DFT results

Crystal & System & Theory & Remark & Upper edge of the ALD window within the scanned range of 50 to 400 °C [°C] \\
\hline
RuCp2/purge/O$_{2}$/purge/NH$_{3}$/purge sequence for thermal ALD of Ru on Ru(0001) & doses: 10 Pa for 2 s then 100 Pa for 10 s then 100 Pa for 10 s, with 5 s purges & a mean-field microkinetic model on r2SCAN+rVV10//rev-vdW-DF2 (worse than guessing on published processes) & this model missed its lab check; the model has no sink for the precursor's carbon, so any that stays limits growth; no sign that the precursor is stable & 400 \\
thermal atomic layer deposition of rhodium on Rh(211) from cyclopentadienylbis(ethylene)rhodium(I) with NH$_{3}$ as the co-reactant & doses: 10 Pa for 2 s then 100 Pa for 10 s, with 5 s purges & a mean-field microkinetic model on rev-vdW-DF2 (worse than guessing on published processes) & this model missed its lab check; every site acts as a step edge in the model; the precursor already loosens a ligand as it lands; the model has no sink for the precursor's carbon, so any that stays limits growth; no sign that the precursor is stable; rests on which adsorbates are assumed to crowd each other; the precursor may go on decomposing, so the real window may end far lower; the film may be impure & 400 \\